DFT results

According to r2SCAN+U+rVV10, Cu1 O4 V1 (No. 74) has a shear modulus of 49 GPa and a modulus of elasticity of 127 GPa.
At the Boltzmann equation in r2SCAN, with Al's mass set to 69.7 level, Al3 Ba3 N5 (No. 15) (temperature: 300, mass of: Al, mass: 69.7) shows a mean relative phonon linewidth at 300 K (BTE, r2SCAN, one element's mass changed) of 1.74 %, a coherence fraction κC/(κP + κC) at 300 K from r2SCAN BTE calculations with one element's mass modified of 20.08 %, a r2SCAN BTE 4ph share of heat-carrying phonon scattering at T = 300 K with mass substitution on one element of 8.8 % and a κ-weighted median phonon MFP at 300 K with mass substitution on one element (Boltzmann transport, r2SCAN meta-GGA) of 7.3 nm.
At the r2SCAN+rVV10 level, Cs1 La1 Te3 Zn1 (No. 63) shows a lowest optical phonon frequency at Γ of 22 cm⁻¹, a highest zone-centre vibrational frequency including the LO shift of 194 cm⁻¹ and an inverse effective dielectric constant (1/ε∞ − 1/ε_0) of 0.0808.
According to r²SCAN, the (100) surface of PbAl2O4 (lead aluminate) (No. 40) has a surface formation energy of 1.1 J/m².